| formula | space group | case | functional | shortest interatomic distance [Å] |
|---|---|---|---|---|
| In₄GaP₂As₃ | C2 | - | r²SCAN | 2.384 |
| YAgS₂ | P2/m | - | HSE06 | 2.490 |
| In₃Al₂NP₄ | Cm | - | HSE06 | 1.873 |
| nickel tungstate (NiWO₄) | P2₁/c | - | r²SCAN | 1.864 |
| SrAu₂Sn₂ | P2₁/m | - | r²SCAN | 2.686 |
| Hf₄C₂SiGe(112̄0) surface | P6̄m2 | 6.5 Å slab | r²SCAN | 2.114 |
| Ge₅S₂Se₂Te | Cm | - | GGA-PBEsol | 2.510 |
| Y₂Al₃Si₂ | C2/m | - | r²SCAN | 2.373 |
| Ir₂O₂F₃ | C2/c | - | r²SCAN | 1.947 |
| CsAsH | C2/m | - | HSE06 | 1.542 |
| BaAgBiTe₃ | P2₁/m | - | HSE06 | 2.893 |
| Sc₂CrF₈ | C2/m | - | HSE06 | 1.932 |
| La3Au2As4 | C2/m | - | r²SCAN | 2.562 |
| Sr₂AlGeAs | P2₁/m | - | HSE06 | 2.367 |
| Ge2Sb2SeTe4 | Cm | - | r²SCAN | 2.584 |
| Ga3Al2PAs4 | Cm | - | HSE06 | 2.375 |